DFT results

Crystal; Space group; Case; Functional; Result
Sn2ZrPbO6; P4mm; at 7.5 GPa; hybrid DFT (HSE06); mean electron mass 0.32 m_e
C4H4Cl2; P-1; at 4.5 GPa; HSE06+D3; "lattice constant a 3.692 Å; lattice constant b 5.085 Å; lattice constant c 11.50 Å; density 1.911 g/cm³; mean distance to the nearest neighbour 1.203 Å; shortest distance from H to its first shell of neighbours 1.077 Å"
La2GaAl2Ge; P-6m2; -; DFT (r2SCAN); volume 24.1 Å³/atom
Y6ScInN8; P2/m; -; MACE-MPA-0 (machine-learned potential); "shear modulus (Hill average) 109.6 GPa; Young's modulus (Hill average) 266.4 GPa; Poisson's ratio (Hill average) 0.215; longitudinal speed of sound in a polycrystal 7.155 km/s; transverse speed of sound in a polycrystal 4.309 km/s; elastic Debye temperature 586.4 K"
Cu4Zn2SiGeS8; C2; +1% uniaxial strain along [010]; DFT-PBEsol; "hole mass (harmonic mean over directions) 0.541 m_e; energy relative to the unstrained cell 0.336 meV/atom; uniaxial stress, positive in tension 0.625 GPa"
AlSeF; C2/m; -; vdW-DF-cx; volume 18.8 Å³/atom
AuPbBi; Fddd; -; MACE-MPA-0 (machine-learned potential); elastic Debye temperature 93.78 K
Cu4Ag2PdIn3Sn2; Pm; +2% uniaxial strain along [001]; DFT (r2SCAN); volume 19.5 Å³/atom